First-principles data

With r2SCAN on HSE06 geometries, we obtain for a complex of Mg replacing Si and Ti replacing Si in 4H-carborundum (4H polytype, charge 0, spin 1, on the quasi-cubic site of Si and the quasi-cubic site of Si, about C1 symmetry, nucleus: Ti with 4 C at 1.91 to 2.03 Å, part of the defect, 4.98 Å from the atom with the most spin) (remark: transition-metal guests' couplings missed their lab check; the ground state is unsure; the orbital term is left out, and may be large; in a test radical the isotropic part was over 25% off the all-electron value) an A_dip(⁴⁷Ti) (A∥ = A_iso + 2A_dip) of 0.25 MHz.
Calculations on Pd replacing Ti in rutile (titania) (charge -2, spin 1, about D2h symmetry, nucleus: Ti with 6 O at 1.86 to 2.03 Å, 3.53 Å from the atom with the most spin, mean of 4 alike) with PBEsol on HSE06 geometries (remark: hardly checked against measurements for such a metal; the orbital term is left out, and may be large) yield an A_dip(⁴⁷Ti) (A∥ = A_iso + 2A_dip) of 0.41 MHz.
With DD-PBE0 on HSE06 geometries, we obtain for a complex of C replacing N and Ti replacing Al in wurtzite aluminium nitride (charge -1, spin 1/2, about Cs symmetry, nucleus: Ti with 1 C at 1.93 Å and 3 N at 2.02 to 2.10 Å, part of the defect and with the most spin) (remark: transition-metal guests' couplings missed their lab check; the orbital term is left out, and may be large) an A_dip(⁴⁷Ti) (A∥ = A_iso + 2A_dip) of 15.3 MHz.
With r2SCAN on HSE06 geometries, we obtain for a complex of C replacing O and Ti replacing Hf in hafnium dioxide in Pca21 (charge -1, spin 1/2, on the O site with 3 Hf at a mean 2.10 Å, about C1 symmetry, nucleus: Ti with 1 C at 1.89 Å and 6 O at 2.07 to 2.38 Å, part of the defect, 1.89 Å from the atom with the most spin) (remark: transition-metal guests' couplings missed their lab check; this charge is never the stable one; the electron may be partly the host's own; the orbital term is left out, and may be large; in a test radical the isotropic part was over 25% off the all-electron value) an A_dip(⁴⁷Ti) (A∥ = A_iso + 2A_dip) of 2.26 MHz.
With DD-PBE0 on HSE06 geometries, we obtain for P on Si's site next to Ti on Hf's site in HfSiO4 in I41/amd (charge -1, spin 1, about Cs symmetry, nucleus: Ti with 7 O at 2.13 to 2.46 Å, part of the defect and with the most spin) (remark: transition-metal guests' couplings missed their lab check; the orbital term is left out, and may be large) an A_dip(⁴⁷Ti) (A∥ = A_iso + 2A_dip) of -5.66 MHz.
Calculations on a complex of F replacing O and Ti replacing Ga in beta-gallia in C2/m (charge +1, spin 1/2, on the O site with 3 Ga at a mean 1.91 Å and the Ga site with 6 O at a mean 2.00 Å, about C1 symmetry, nucleus: Ti with 5 O at 1.95 to 2.14 Å and 1 F at 2.14 Å, part of the defect and with the most spin) with r2SCAN on HSE06 geometries (remark: transition-metal guests' couplings missed their lab check; the orbital term is left out, and may be large; in a test radical the isotropic part was over 25% off the all-electron value) yield an A_dip(⁴⁷Ti) (A∥ = A_iso + 2A_dip) of 16.5 MHz.
Calculations on B on Mg's site next to Ti on Mg's site in MgO in Fm-3m (charge +2, spin 1/2, about C1 symmetry, nucleus: Ti with 6 O at 1.97 to 2.15 Å, part of the defect and with the most spin) with PBEsol on HSE06 geometries (remark: transition-metal guests' couplings missed their lab check; the orbital term is left out, and may be large) yield an A_dip(⁴⁷Ti) (A∥ = A_iso + 2A_dip) of 16.0 MHz.